Calculated properties

Compound & Space group & Case & Functional & Remark & Result \\
\hline
Al6Re & Cmcm & 0.2 at.% excess Al & PBEsol + transition-state theory with r2SCAN vibrations & the same calculation in r2SCAN missed its lab check on diffusion in compounds; a lower path may exist; may not be converged with the cell's size & Arrhenius activation energy at 300 °C of the net-transport (not tracer) diffusivity of Re (along a) 4.19 eV; log10 of the net-transport (not tracer) diffusivity of Re in cm²/s at 100 °C (along a) -58.8; log10 of the net-transport (not tracer) diffusivity of Re in cm²/s at 300 °C (along a) -39.0; log10 of the net-transport (not tracer) diffusivity of Re in cm²/s at 400 °C (along a) -33.5 \\
adsorbed MoF on the Si-terminated (110) surface of Mo$_3$Si at a preadsorbed Si coverage of 14.8 atoms nm⁻² & - & 1.35 nm² cell & rev-vdW-DF2 & this method missed its lab check on clean surfaces; the surface itself rearranges; the layer has a lower arrangement that the search missed & formation energy (against Mo(s), HF(g) and H2(g)) -0.86 eV; change in adsorption energy from the clean surface (positive if weaker) -0.39 eV \\
α-AlF$_3$(01$\bar{1}$2) at its sixfold-coordinated site & - & reaction Al(NMe2)* + F* + HNMe2(g) → Al(NMe2)2* + HF(g) at a top Al atom (originally bonded to 6 F), 1.92 nm² cell & HSE06-D3(BJ)//r2SCAN+rVV10 & not checked against measurements; a state may be metastable & reaction energy of the ligand's uptake 1.33 eV \\
bare Co(0001) & - & ordered monolayer of the thiol C12H26S (R-SH → RS* + ½ H2, R = dodecyl), 5.44 molecules per nm², 2 per cell & optB88-vdW on rev-vdW-DF2 geometries & this kind of calculation missed its lab check; such changes were mostly too negative; noisy by about 0.05 eV & change in work function on coating -1.72 eV \\
reaction Mo(N(CH3)2)4* → Mo(CH3NCH2)(N(CH3)2)3* + H* on Si-terminated tetragonal MoSi2(112) precovered with 19.4 Mo per nm² & - & 1.65 nm² cell & r2SCAN+rVV10//rev-vdW-DF2 & the same calculation in rev-vdW-DF2 missed its lab check on clean surfaces' barriers; the clean surface was searched harder than the layer; the clean surface's value is doubtful & energy of the transition state less that on the clean surface, both relative to the gas -3.20 eV \\
(101)-oriented alpha-cristobalite SiO$_2$ with a silanol number of 4.9 OH/nm2 (all single silanols) & - & reaction O-InMe2* + glycol → O-InMe(OCH2CH2OH)* + CH4 (co-reactant's ligand exchange; following O-H* + InMe3 → O-InMe2* + CH4; the grafted In is bonded to one O and one OH of the surface), 1.63 nm² cell & r2SCAN+rVV10 & not checked against measurements; includes a rearrangement of the surface & adsorption energy before reaction (negative if bound) -1.20 eV \\
Si on Ga's site with added H near the interface of Al2O3 on GaN(0001) & - & 0.9 Å into the GaN from interface 1, the Ga face, (0001), of GaN against Al2O3 & DFT (r2SCAN) & one site in one model; not checked against measurements & binding energy (positive if bound) relative to a free H atom (Fermi level at the CBM of GaN) 1.59 eV \\
gaseous CrCl2 & - & name: chromium dichloride & binary-encounter-Bethe (BEB) theory on G0W0 levels//ωB97X-D3(BJ) & not checked against measurements & total electron-impact ionization cross section at 100 eV 10.1 Å²; total electron-impact ionization cross section at 200 eV 8.21 Å²; total electron-impact ionization cross section at 500 eV 4.93 Å²; total electron-impact ionization cross section at 1000 eV 3.02 Å² \\
H-covered Ge(001)-2×1 & - & reaction GeH3SiH3(g) + H* → GeH3* + SiH4(g) (exchange with a surface group; the molecule's Ge atom gives one of its own H atoms to the leaving group, and takes the surface's) at a surface Ge atom, 2.56 nm² cell & RPBE//r2SCAN+rVV10 & not checked against measurements & adsorption energy before reaction (negative if bound) 0.37 eV; reaction energy (from the separated reactants to the separated products) -0.22 eV; reaction energy (from the separated reactants to the adsorbed products, before desorption) -0.04 eV; desorption energy of the gaseous product -0.18 eV \\
3C-SiC (F-43m) with In on 3.7% of the C sites (1.8×10²¹ cm⁻³) & - & periodic array of neutral dopants, at the undoped r2SCAN lattice, no spin-orbit coupling & DFT (r2SCAN) & the same calculation in HSE06 missed its lab check & calculated change in the band gap on doping (between the host-like band edges) 0.274 eV \\
dissociation step O$_2$(a) → 2 O(a) over Ru(0001) with an adlayer of 5.9 CH$_3$ per nm² & - & 1.02 nm² cell & rev-vdW-DF2 & not checked against measurements; an adsorbed state may be short-lived & reaction energy (each species adsorbed separately) -3.28 eV \\
N adatom on Mo(110) at an ethylbenzene precoverage of 1.7×10¹⁴ cm⁻² & - & 1.75 nm² cell, PhEt: ethylbenzene & RPBE//rev-vdW-DF2 & the same calculation in rev-vdW-DF2 missed its lab check on clean surfaces; the search may have missed a lower arrangement of the layer & formation energy (against NH3(g) and H2(g)) -0.63 eV \\
titanium silicide TiSi$_2$ & Fddd & I bound to the Ti vacancy, I next to 4 Ti and 10 Si, one Si atom moved from its own site to a site of Ti, including the vacancy's formation, I taken from I2 gas, removed Ti referred to the pure element & r2SCAN+rVV10 on rescaled r2SCAN geometries & not checked against measurements & solution energy (without zero-point energy) 6.38 eV; solution energy (with zero-point energy from r2SCAN) 6.40 eV \\
clean InP(110) & - & reaction H2Se(g) → SeH* + H* (dissociative adsorption; SeH goes to the In atom and H to the P atom) at two bonded surface atoms (bare In and bare P), 1.47 nm² cell & RPBE//r2SCAN+rVV10 & r2SCAN+rVV10 missed its lab check on barriers & activation barrier (from the adsorbed state) 0.58 eV; transition-state energy (relative to the separated reactants) 0.24 eV; reverse barrier 1.05 eV \\
amorphous InZnO_x (In/Zn = 1/2) & - & Zn atom (bonded to 4 O; 3.51 Å from the defect) at an O vacancy with two H 4.1 and 4.2 Å away (charge 0; as two H on metals; the missing O was bonded to 4 In; the metals nearest to the vacant site are In at 2.3 Å, In at 2.6 Å, In at 2.6 Å, In at 2.8 Å and Zn at 3.0 Å) & HSE06 on r2SCAN geometries & such values missed their lab check; a learned potential made the glass & quadrupole coupling C_Q of ⁶⁷Zn 33.0 MHz \\
gallium nitride GaN & - & Sc$_{Ga}$–B$_{Ga}$, charge +1, spin 1/2, about Cs symmetry, nucleus: Ga with 4 N at 1.92 to 1.94 Å, 1.94 Å from the atom with the most spin, mean of 2 alike & PBEsol on HSE06 geometries & the isotropic part lacks core polarization & isotropic ⁶⁹Ga hyperfine coupling a -82.7 MHz; axial ⁶⁹Ga hyperfine coupling b (A∥ = a + 2b) -1.93 MHz \\
O3 adsorbed on TiN(111), with a full layer of F in the places of the next N & - & coverage 1.08 per nm², intact & r2SCAN+rVV10 & not checked against measurements; an idealized termination; at best metastable, as a reacted form is lower in r2SCAN+rVV10; a bond of the surface opens & adsorption energy (negative if bound) -3.06 eV \\
aqueous cleavage of the Si-N bond of Si(NH$_2$)F$_2$-N(SiH$_3$)$_2$ (a cluster model of silicon nitride) by the HO$_2$⁻ anion with its O-O bond intact & - & 3 further explicit waters, etchant at 1 mol/L, associative path & PBE0-D3(BJ)/SMD//B3LYP-D4 & this method missed its lab check; no saddle was found, so a constrained structure stands in for it & Gibbs energy of the first transition state relative to the separated reactants (Si-O forms, 25 °C) 25.7 kJ/mol \\
hydroxylated bixbyite In$_2$O$_3$(111), with 3.4 bridging OH per nm² & - & reaction O-H* + ZrCl4 → O-ZrCl3* + HCl (first ligand exchange), 1.78 nm² cell & RPBE//r2SCAN+rVV10 & not checked against measurements & reaction energy (from the separated reactants to the separated products) 0.95 eV; reaction energy (from the separated reactants to the separated products, at the best site found) -0.19 eV \\
amorphous In-Ga oxide (In:Ga = 1:5) & - & O atom (neighbours Ga at 1.85 Å (which has 3 O), Ga at 1.86 Å (4 O), Ga at 1.97 Å (5 O); 2.76 Å from the defect) at interstitial H (charge -1; as H on metal; nearest metals Ga at 1.6 Å, In at 2.3 Å, Ga at 3.0 Å, In at 3.1 Å and Ga at 3.2 Å) & r2SCAN ΔSCF & not checked against measurements; a learned potential made the glass; usually not the lowest form at this charge; without the cell's charged background, about 0.2 eV higher per unit of positive charge & core-level O 1s binding-energy shift (relative to its element's mean in the defect-free film) 0.19 eV \\
defect complex of an oxygen vacancy and an added nitrogen atom near the a-HfO$_2$/a-SiO$_2$ heterointerface & - & 2.7 Å into the amorphous HfO2 from interface 1 & HISS & one site in one model; includes a wider rearrangement of the stack; a lower structure may be missing; not checked against measurements & passivation reaction energy (negative if exothermic) exchanging atoms with N2 molecules (Fermi level at mid-gap of amorphous HfO2) 1.47 eV; passivation reaction energy (negative if exothermic) from NH3, releasing 3/2 H2 (Fermi level at mid-gap of amorphous HfO2) 2.69 eV \\
bare monoclinic-phase HfO$_2$ (001) substrate & - & surface Hf atom (bonded to 5 O, and to 2 F of the adsorbate; 0.9 Å below the adsorbate-free surface's top heavy atom) beside intact adsorbed MoF6, coverage 0.95 per nm² & PBEsol ΔSCF on r2SCAN+rVV10 geometries & its lab check passed, but had no case like this; the surface is metastable, as it has a lower form; partly dissociated, with a bond stretched by over 18%; its calibration, in a metal, may not carry over; at best metastable, as a reacted form is lower; a bond of the surface opens; less sure for a transition metal in a compound & core-level Hf 4f7/2 binding energy (from the vacuum level of the adsorbate-free surface, calibrated to one measured line) 22.25 eV \\
(0001) surface of hexagonal La$_2$O$_3$, initially bare, after adsorbing 1.7 HBr per square nanometre & - & removal of one surface atom as H2O(g), 1.20 nm² cell & r2SCAN+rVV10 & not checked against measurements; an upper bound & removal energy (at the easiest site found, with any ligands taken from the surface) 1.58 eV \\
α-quartz GeO$_2$ & P3$_1$21 & Va$_{O}$–Hf$_{Ge}$, charge +1, spin 1/2, about C1 symmetry, nucleus: Hf with 5 O at 1.88 to 2.40 Å, part of the defect, 4.49 Å from the atom with the most spin & DD-PBE0 on HSE06 geometries & this charge is never the stable one; the isotropic part lacks core polarization & isotropic ¹⁷⁷Hf hyperfine coupling a -0.03 MHz; axial ¹⁷⁷Hf hyperfine coupling b (A∥ = a + 2b) 0.02 MHz \\